First-principles data

Within r²SCAN+rVV10 with HSE06 band edges, the sulfur vacancy (V_S) in SiS2 [P21/c, no. 14] (atomic position 4e: 0.25, 0.14, 0.49) is found to have a transition level above valence band (+2/0) of 0.78 eV, a transition level below conduction band (+2/0) of 3.30 eV, a transition level above valence band (0/-1) of 3.57 eV and a transition level below conduction band (0/-1) of 0.52 eV.
Within r²SCAN, Y2GeO5 [C2/c] is found to have an energy above hull of 0.0 meV/atom, a cohesive energy of 6.47 eV/atom and a density of 4.86 g/cm³. As measured, Y2GeO5 (phase not stated) has a density of 4.83 g/cm³.
Within r²SCAN, the neutral bismuth vacancy (V_Bi) in CuBi2O4 [P4/ncc, no. 130] (Bi-rich limit) is found to have a defect formation energy of 4.32 eV.
Within r²SCAN with HSE06 band edges, the nickel interstitial (Ni_i) in C [Fd-3m, no. 227] (remark: further charges may be stable) is found to have a unpaired electrons (charge +1) of 1 and a unpaired electrons (charge 0) of 0.00.
The (010) surface of C6H5Br3Se [C2/c] (ending in half a plane of Br over 2 Se, from the bulk band edges) was studied in r²SCAN+rVV10, where its electron affinity equals 4.86 eV.
Within r²SCAN, CdMg5O6 (10-1) [C2/m, no. 12] (O-terminated, with Mg5CdO4 beneath, from the bulk band edges) is found to have an ionization energy of 4.93 eV.
Fe(OH)Br [C2/m] was studied in r²SCAN+U+rVV10, where its volume equals 14.7 Å³/atom.
Within r²SCAN+rVV10, the (101) surface of AgCuIn2Se4 [I-4] (ending in Se over In, from the bulk band edges) is found to have an electron affinity of 5.26 eV.